| formula | system | theory | remark | dTS(Ru–O) of the bond formed in the reaction [angstrom] | dTS(C–Mo) of the bond formed in the reaction [angstrom] | Ru-C interatomic distance at the TS geometry (min. of 5 bonds broken in the reaction) [angstrom] | longest of the 5 scissile Ru–C bond lengths in the TS geometry [angstrom] | lower bound on the saddle-point imaginary frequency [cm⁻¹] |
|---|---|---|---|---|---|---|---|---|
| model native oxide of Mo: a-MoO₃, 4.1 OH nm⁻² | reaction RuCp2 → Ru(C5H5)* + C5H5* (RuCp2 = bis(cyclopentadienyl)ruthenium), 1.46 nm² supercell | r2SCAN+rVV10 | one patch of a glass that a learned potential made; the saddle covers only part of the step | 2.11 | 2.36 | 2.83 | 3.97 | 58 |